Simulation summary

crystal, space group, case, theory, remark, result
Ag7Au2, "I4/mmm, tetragonal", -, EAM (force field), -, elastic stiffness constant C44 47.19 GPa; VRH Poisson's ratio 0.367; longitudinal wave speed cL in a polycrystal 3.494 km s⁻¹; vt (polycrystal) 1.599 km s⁻¹; elastic-constant Debye temperature TD 208.9 K
PrAuAl3, I4mm, -, HSE06, -, DOS near EF (about ±0.2 eV) 0.213 states/eV per atom; spin polarisation of the electronic states near the Fermi level -3.87 %; max. atomic spin moment ms 2.029 Bohr magnetons
PdTa2Te5Se, "Cm, monoclinic", -, OFR2, doubtful: it includes the strain energy of another functional's geometry, formation enthalpy -0.4 eV/atom
silver aluminum sulfide, "P3m1, trigonal", strained +1.5% in shear between [1-100] and [0001], LDA, doubtful, average electron effective mass 0.36 m_0
Ni4VSi3, "Cmm2, orthorhombic", -, r2SCAN, -, volume per atom 11 Å³ per atom
SrLaPSe, R3m, -, PBEsol+D3(BJ), -, calculated lowest direct bandgap 1.147 eV
Zr6FeMg5, Immm, -, PET-OMat-S (machine-learned potential), -, volume per atom 21 Å³ per atom
Fe7Cu, "Fm-3m, cubic", -, EAM (force field), -, longitudinal wave speed cL in a polycrystal 4.339 km s⁻¹; vt (polycrystal) 1.936 km s⁻¹; elastic-constant Debye temperature TD 284.6 K
potassium pentasulfide, "C2/m, monoclinic", -, r²SCANh, -, calculated E_gap 2.3 eV
CuPtAgAl, "F-43m, cubic", -, LDA, -, volume per atom 14 Å³ per atom
krypton, "Fm-3m, cubic", -, rVV10, -, arithmetic mean of the Voigt and Reuss shear moduli 2.64 GPa; polycrystalline Young's modulus (Hill) 6.80 GPa; elastic stiffness constant C11 7.20 GPa; elastic stiffness constant C12 4.30 GPa; elastic stiffness constant C44 3.95 GPa
MoGa2, "P6_222, hexagonal", -, PBEsol, -, DOS near EF (about ±0.4 eV) 0.451 states/eV per atom